DFT results

When the reaction O-H* + AlMe2(OiPr) → O-AlMe(OiPr)* + CH4 (first ligand exchange) on Ge(100) (2×1) dimer surface, one OH and one H per dimer, OH on the same-side atom of successive dimers (1.28 nm² cell) is calculated with rev-vdW-DF2//r2SCAN+rVV10 (remark: r2SCAN+rVV10 missed its lab check on barriers), the energy barrier measured from the adsorbed state is 0.91 eV, the transition-state energy relative to the separated reactants is -0.82 eV and the reverse barrier height with respect to the products in their adsorbed state is 1.25 eV. When a suspended (111)-oriented film, 0.87 nm in thickness, of titanium disilicide in Fddd (with a the shortest axis and c the longest, 14 atomic layers, both faces Si-terminated and cut 0.28 Å above the next Si layer, with 4.4 N atoms/nm² adsorbed in an ordered layer on the top face) is calculated with r²SCAN, the geometry-optimised interlayer separation (layers 1 and 2 from the top) is 0.589 angstrom, the geometry-optimised interlayer separation (layers 2 and 3 from the top) is 1.066 angstrom and the geometry-optimised interlayer separation (layers 3 and 4 from the top) is 0.111 angstrom.